Simulation summary

DFT-r2SCAN run on In atom dissolved interstitially in amorphous Si₃N₄, charge +2, mean over cells' lowest sites (remark: a learned potential made the glass; the guest binds to a flaw of the glass in some cells) finished: Bader charge of In = 1.22 e, net spin moment = 1 μB